Computed values

With r²SCAN, we obtain for the N_O defect in a-Ga-Zn-O (Ga/Zn = 1/1) (O site with d(O–Ga) = 1.80 Å and d(O–Zn) = 1.85, 1.96 Å in the defect-free cell, ε_F at CBM, μ = ½E(N2) and ½E(O2)) (remark: a learned potential made the glass; not checked against measurements, and a related check on crystals missed; a single hole may be bound too weakly; one site in one model) a defect formation energy, q = 0 of 4.50 eV. With optB88-vdW//rev-vdW-DF2, we obtain for Cu(cyclo[CCHCHCHCH])(P(CH3)3) adsorbed on Al-terminated θ-CuAl2(001) (remark: the same calculation in rev-vdW-DF2 missed its lab check; some starts fell apart, so it may be short-lived) a formation energy ΔE_f with respect to solid copper and gaseous CH4, PH3 and H2 of 5.75 eV. Calculations on an O vacancy near the interface of SiO2 deposited on the polar faces of GaN (0.7 Å into the amorphous SiO2 from interface 1, the Ga face, (0001), of GaN against SiO2, at a site bonded to 2 Ga + 1 Si, Fermi level at the VBM of GaN, against O2 molecules) with HSE (remark: one site in one model; not checked against measurements) yield a formation energy (q = +2) of 1.09 eV, a formation energy (q = +1) of 3.11 eV, a formation energy (q = 0) of 4.61 eV and a formation energy (q = -1) of 7.97 eV. Calculations on amorphous indium gallium zinc oxide (In:Ga:Zn = 3:2:1 in atomic ratio) with interstitial oxygen (site with a peroxide local minimum at q = 0, O–cation distances 2.10 Å (In) and 2.12 Å (In) at one end, 2.18 Å (Zn) and 2.21 Å (In) at the other, E_F = E_VBM + E_g, w.r.t. ½O2) with HISS (remark: a learned potential made the glass; not checked against measurements, and a related check on crystals missed; a single hole may be bound too weakly; one site in one model; a lower form of another sort isn't counted) yield a defect formation energy, q = -1 of -0.01 eV. With HSE, we obtain for N on O's site in amorphous In-Ga-Zn oxide (In:Ga:Zn = 4:1:1) (at an O site originally bonded to Ga at 2.00 Å, Zn at 2.07 Å, In at 2.27 Å, In at 2.30 Å, Fermi level at the conduction band minimum, against ½N2 and ½O2) (remark: a learned potential made the glass; not checked against measurements, and a related check on crystals missed; one site in one model) a defect formation energy, q = +1 of 4.89 eV and a defect formation energy, q = -1 of 4.46 eV. With RPBE//rev-vdW-DF2, we obtain for Ru(cyclo[CCHCHCHCH])Cp adsorbed on Ru/Si-terminated CsCl-type RuSi(110) (remark: the same calculation in rev-vdW-DF2 missed its lab check) a formation energy relative to Ru(s), CH4(g) and H2(g) of 13.56 eV. With r²SCAN, we obtain for Cl_O in a-In2O3 (n-type limit (E_F at the CBM), ½Cl2 and ½O2 reservoirs, O site with pre-defect bonds to In of 2.05, 2.11, 2.20 and 2.23 Å) (remark: a learned potential made the glass; not checked against measurements; one site in one model) a defect formation energy, q = +1 of 1.90 eV. Calculations on Ru(PF3)4 on N/Ru(0001) at an N precoverage of 3.8 atoms/nm² (1.59 nm² surface supercell) with RPBE//rev-vdW-DF2 (remark: the same calculation in rev-vdW-DF2 missed its lab check on clean surfaces; an adsorbed state may be short-lived) yield a formation energy ΔE_f with respect to solid ruthenium and gaseous HF, PH3 and H2 of -4.54 eV and a change in E_ads with respect to the pristine surface (positive = less strongly bound) of 0.63 eV. Calculations on Ni(CH3CH(CH3)NCHCNCH(CH3)CH3)(iPr-dad) adsorbed on Si-terminated NiSi2(111) (iPr-dad: 1,4-diisopropyl-1,4-diazabutadiene) with r2SCAN+rVV10//rev-vdW-DF2 (remark: the same calculation in rev-vdW-DF2 missed its lab check) yield a formation energy ΔE_f with respect to solid nickel and gaseous CH4, NH3 and H2 of 14.40 eV. Calculations on CH3CH(CH3)NC(ads) on Ni(111) with rev-vdW-DF2 (remark: this method missed its lab check) yield a formation energy E_f with respect to gaseous CH4, NH3 and H2 of 3.12 eV. With r2SCAN+rVV10//rev-vdW-DF2, we obtain for NH2 adsorbed on the Al/Ni-terminated NiAl(110) surface (remark: the same calculation in rev-vdW-DF2 missed its lab check) a reaction energy of formation from gaseous NH3 and gaseous H2 of -0.46 eV. With RPBE//rev-vdW-DF2, we obtain for BO on the Al-terminated (100) surface of RuAl (remark: the same calculation in rev-vdW-DF2 missed its lab check) a formation energy E_f with respect to gaseous BH3, H2O and H2 of -1.45 eV. Calculations on near-interfacial H_i defect in an a-SiO2/a-InGaZnO4 stack (within amorphous InGaZnO4, 0.9 Å off interface 1, attached to 1 O in charge state q = +1, to 2 Ga in charge state q = -1, electron chemical potential at the VBM of a-InGaZnO4, H2 molecules as reference) with r²SCAN (remark: one site in one model; not checked against measurements) yield a formation energy (q = +1) of -2.33 eV, a formation energy (q = 0) of 2.31 eV and a formation energy (q = -1) of 3.15 eV. Calculations on the F_O defect in amorphous InGaZnO4 with a low mass density of 5.24 g cm⁻³ (site-averaged, E_F at the CBM, relative to ½F2 and ½O2) with HISS (remark: a learned potential made the glass; not checked against measurements) yield a defect formation energy, q = +1 of -0.30 eV. Calculations on the N_O defect in a-In-Ga-O (In/Ga = 1/5) (at an O site with original Ga–O bond lengths of 1.87, 1.91 and 1.92 Å, E_F at the CBM, referenced to ½N2 and ½O2) with r²SCAN (remark: a learned potential made the glass; not checked against measurements, and a related check on crystals missed; a single hole may be bound too weakly; one site in one model) yield a defect formation energy, q = 0 of 4.18 eV. Calculations on Ta(CH2)(CH3) on the Si-terminated (10-12) surface of TaSi2 with RPBE//rev-vdW-DF2 (remark: the same calculation in rev-vdW-DF2 missed its lab check) yield a formation energy relative to Ta(s), CH4(g) and H2(g) of 1.48 eV. Calculations on IrH(PF3)3(ads) on Ir(111) with rev-vdW-DF2 (remark: this method missed its lab check) yield a formation energy ΔE_f with respect to solid iridium and gaseous HF, PH3 and H2 of -8.22 eV. Calculations on H* on Si-terminated IrSi(011) (lattice axes b < a < c) with RPBE//rev-vdW-DF2 (remark: the same calculation in rev-vdW-DF2 missed its lab check) yield a formation energy E_f with respect to gaseous H2 of -0.23 eV. With RPBE//rev-vdW-DF2, we obtain for Mo(acac)2/Mo(110) (acac: acetylacetonate) (remark: the same calculation in rev-vdW-DF2 missed its lab check) a formation energy ΔE_f with respect to solid molybdenum and gaseous CH4, H2O and H2 of 11.01 eV. With r2SCAN+rVV10//rev-vdW-DF2, we obtain for CH3CHC bound to the Si-terminated (210) face of TiSi (unit cell with b < c < a) (remark: the same calculation in rev-vdW-DF2 missed its lab check) a reaction energy of formation from gaseous CH4 and gaseous H2 of 3.06 eV. Calculations on F occupying the oxygen site in amorphous 1:1:4 In-Ga-Zn oxide (n-type limit (E_F at the CBM), ½F2 and ½O2 reservoirs, O site with pre-defect bonds to Zn of 1.99, 2.03, 2.04 and 2.09 Å) with DD-PBE0 (remark: a learned potential made the glass; not checked against measurements; one site in one model) yield a defect formation energy, q = +1 of -0.48 eV and a defect formation energy, q = -1 of 0.23 eV. With r2SCAN+rVV10//rev-vdW-DF2, we obtain for Al(Me-amd)Cl adsorbed on Al/Sc-terminated Al3Sc(111) (Me-amd: N,N'-dimethylacetamidinate) (remark: the same calculation in rev-vdW-DF2 missed its lab check) a formation energy referenced to solid Al and gas-phase CH4, NH3, HCl and H2 of 1.37 eV. Calculations on CCCCC on δ-Ni2Si(100), Ni-terminated, in the b < a < c axis setting with optB88-vdW//rev-vdW-DF2 (remark: the same calculation in rev-vdW-DF2 missed its lab check) yield a reaction energy of formation from gaseous CH4 and gaseous H2 of 9.70 eV. With optB88-vdW//rev-vdW-DF2, we obtain for Mo(N(CH3)2)3(NH) adsorbed on Mo/N-terminated β-Mo2N(001) (remark: the same calculation in rev-vdW-DF2 missed its lab check) a formation energy ΔE_f with respect to solid molybdenum and gaseous CH4, NH3 and H2 of 1.79 eV. Calculations on CHCHCHCO adsorbed on Rh(111) with rev-vdW-DF2 (remark: this method missed its lab check) yield a formation energy E_f with respect to gaseous CH4, H2O and H2 of 3.96 eV. Calculations on an O vacancy close to the interface between Al2O3 and 4H-SiC(0001) (4.8 Å into the amorphous Al2O3 from interface 1, the Si face, (0001), of 4H-SiC against Al2O3, at a site bonded to 4 Al, Fermi level at the VBM of 4H-SiC, against O2 molecules) with r²SCAN (remark: one site in one model; a lower structure may be missing; not checked against measurements) yield a formation energy (q = +2) of 4.44 eV. Calculations on a +2 charged peroxide defect (self-trapped holes) in amorphous indium gallium zinc oxide (In:Ga:Zn = 1:2:1) (on atoms within a few Å of an O site at the top of the valence band, originally bonded to Ga at 1.88 Å, Zn at 1.95 Å, Zn at 2.00 Å, Zn at 2.08 Å, Fermi level at the conduction band minimum, against the perfect film) with r²SCAN (remark: a learned potential made the glass; not checked against measurements, and a related check on crystals missed; one site in one model; the holes would rather be in the valence band) yield a defect formation energy, q = +2 of 3.05 eV. With DD-PBE0, we obtain for oxygen interstitial (O_i) in amorphous In-Zn oxide with In:Zn = 2:1 (at a site where it rests at charge 0 as a peroxide ion, with O bonded to Zn at 2.02 Å, In at 2.31 Å, and O bonded to In at 2.12 Å, Zn at 2.15 Å, Zn at 2.16 Å, Fermi level at the conduction band minimum, against ½O2) (remark: a learned potential made the glass; not checked against measurements, and a related check on crystals missed; one site in one model) a defect formation energy, q = 0 of 0.84 eV and a defect formation energy, q = -2 of -0.71 eV. Calculations on N occupying the oxygen site in amorphous 1:1:2 In-Ga-Zn oxide (relative to half a molecule each of N2 and O2, electron chemical potential at the CBM, O site with original nearest neighbours Ga at 1.84, 1.88 Å and Zn at 1.97 Å) with r²SCAN (remark: a learned potential made the glass; not checked against measurements, and a related check on crystals missed; one site in one model) yield a defect formation energy, q = -1 of 3.95 eV. With rev-vdW-DF2, we obtain for Rh(CH2CHCH2)(CH2CCH2)* on the Si-terminated RhSi(011) surface (MnP structure type, axes b < a < c) (remark: this method missed its lab check) a formation energy relative to Rh(s), CH4(g) and H2(g) of 4.94 eV. With HISS, we obtain for interstitial O in amorphous In-Ga oxide (In:Ga = 2:1) (at a site where it rests at charge 0 as a peroxide ion, with O bonded to Ga at 2.07 Å, In at 2.31 Å, In at 2.55 Å, and O bonded to In at 2.14 Å, In at 2.19 Å, Fermi level at the conduction band minimum, against ½O2) (remark: a learned potential made the glass; not checked against measurements, and a related check on crystals missed; one site in one model) a defect formation energy, q = 0 of 0.75 eV and a defect formation energy, q = -2 of -1.50 eV. Calculations on CH3C(N)NCO(ads) on Cu(111) with rev-vdW-DF2 (remark: this method missed its lab check) yield a formation energy w.r.t. CH4(g) + NH3(g) + H2O(g) + H2(g) of 5.23 eV.